HSE06 predicts that BaSrCdMoO6 [No. 148] has a calculated E_g^dir of 3.77 eV.
r²SCAN predicts that KCdZn2(BO3)2F [No. 163] has a depth of the in-gap state of the self-trapped hole of 1.65 eV and a stabilisation energy of the self-trapped hole relative to the delocalised hole of 0.58 eV.